Cu3O2(AsO4) in Cmc21, orthorhombic was studied in DFT (r2SCAN), where its electron density of states mass equals 10 m_e, its effective density of conduction states at 300 K equals 8.2e+20 per cm³, its distance to the next conduction band of its spin equals 0.00 eV, its hole mass equals 6.9 m_e, its hole density of states mass equals 7.6 m_e and its effective density of valence states at 300 K equals 5.3e+20 per cm³.